When a defect pair of Al-site La and Al-site La in corundum (Al2O3) (charge +1, spin 1/2, about C1 symmetry, nucleus: La with 10 O at 2.11 to 3.05 Å, part of the defect, 2.64 Å from the atom with the most spin) is calculated with PBEsol on HSE06 geometries (remark: the isotropic part lacks core polarization), the isotropic ¹³⁹La hyperfine coupling a is -17.9 MHz and the axial ¹³⁹La hyperfine coupling b (A∥ = a + 2b) is 10.6 MHz.

We ran DD-PBE0 on HSE06 geometries on Co on La's site in hexagonal La2O3 (P-3m1) (charge -2, spin 1, about C1 symmetry, nucleus: La with 7 O at 2.36 to 2.74 Å and 1 Co at 3.08 Å, 3.08 Å from the atom with the most spin) (remark: hardly checked against measurements for such a metal; the isotropic part lacks core polarization) and found that its isotropic ¹³⁹La hyperfine coupling a is -3.86 MHz and its axial ¹³⁹La hyperfine coupling b (A∥ = a + 2b) is -0.55 MHz.